Calculated properties

1. AlTaTi2C2 [P3m1, no. 156]: r²SCAN density 7.050 g/cm³, mean distance to the nearest neighbour 2.245 Å, lattice constant a 3.091 Å, lattice constant c 18.65 Å, mean distance from the Ta site to its first shell of neighbours 2.203 Å